DFT results

Q: What does DFT-PBEsol give for the (1 0 0) surface plane of GeSiC in I-4m2 (8.3-Å-thick slab)?
A: The surface energy is 1.3 J/m2.

Q: What does DFT-r2SCAN give for the (1 0 0) surface plane of potassium thallium sulfide (KTlS) in P2_1/m (5.6-Å-thick slab)?
A: The surface energy is 0.2 J/m2.

Q: What does DFT-PBEsol give for the (0 1 0) surface plane of V-Cu compound V9Cu in Cmmm (4.0-Å-thick slab)?
A: The surface energy is 2.6 J/m2.

Q: What does DFT-PBEsol give for the (11-20) surface plane of Ni-Ag-Al compound NiAg2Al5 in R3m (5.7-Å-thick slab) (remark: doubtful: the cells may differ in a second way, such as a distortion that only some of them made, so their differences needn't come from the stated change)?
A: The surface energy is 1.1 J/m2.

Task: estimate the PET-MAD-S 1.6 (machine-learned potential) result for the (1 0 0) surface plane of Y-Cu-Bi compound YCuBi2 in P4/nmm (6.7-Å-thick slab).
Answer: surface energy 0.7 J/m2

Q: What does DFT (LDA) give for the (10-10) surface of Fe7Co2 in P-3m1 (10.3 Å film) (remark: doubtful: it includes the strain energy of another functional's geometry)?
A: The surface energy is 3.7 J/m2.

Task: estimate the DFT (LDA) result for the (11-20) surface plane of calcium bismuth sulfide (Ca2BiS) in R-3m (8.0-Å-thick slab) (remark: doubtful: it includes the strain energy of another functional's geometry).
Answer: surface energy 0.8 J/m2

Q: What does HISS give for the (11-20) surface of Ti4AlGeN2 in P-6m2 (7.4 Å film) (remark: doubtful: it includes the strain energy of another functional's geometry)?
A: The surface energy is 2.2 J/m2.

Task: estimate the DFT-r2SCAN result for the (1 0 1) surface plane of Pd-Zn-Al compound Pd5Zn4Al in P4/mmm (9.0-Å-thick slab).
Answer: surface energy 1.7 J/m2

Q: What does DFT-HSE06 give for the (1 1 0) surface plane of Hf-Zr-Ag compound HfZrAg in I4mm (11.3-Å-thick slab) (remark: doubtful: it includes the strain energy of another functional's geometry)?
A: The surface energy is 2.0 J/m2.

Task: estimate the HSEsol result for the (1 0 0) surface plane of hafnium zirconium niobium nitride (Hf2ZrNbN4) in I-4m2 (11.2-Å-thick slab) (remark: doubtful: it includes the strain energy of another functional's geometry).
Answer: surface energy 1.7 J/m2

Q: What does DFT-HSE06 give for the (0 0 1) surface plane of A15 iron (7.2-Å-thick slab) (remark: doubtful: it includes the strain energy of another functional's geometry)?
A: The surface energy is 2.0 J/m2.
In the lab, Fe (bcc, Im-3m) shows a mean surface energy of 2.1 J/m².

Q: What does DFT-r2SCAN give for the (1 1 0) surface plane of indium tin selenide (InSn3Se4) in P4/mmm (8.9-Å-thick slab)?
A: The surface energy is 0.3 J/m2.

Task: estimate the DFT (LDA) result for the (001) surface of SnHgS2 in P-1 (9.2 Å film) (remark: doubtful: it includes the strain energy of another functional's geometry).
Answer: surface energy 0.7 J/m2

Q: What does optB88-vdW give for the (110) surface of Sr2MgBi2 in Cmc21 (4.7 Å film) (remark: doubtful: it includes the strain energy of another functional's geometry)?
A: The surface energy is 0.7 J/m2.

Q: What does vdW-DF3-opt1 give for the (1 0 0) surface plane of sodium indium oxide (Na5InO4) in Pmmn (11.0-Å-thick slab) (remark: doubtful: it includes the strain energy of another functional's geometry)?
A: The surface energy is 0.9 J/m2.